DFT results

* LaSeS (space group Cm, no. 8): sX-LDA (remark: doubtful: it includes the strain energy of another functional's geometry) ΔH_mix relative to LaSe2 (Immm) and LaS2 (Immm) 16.22 meV per atom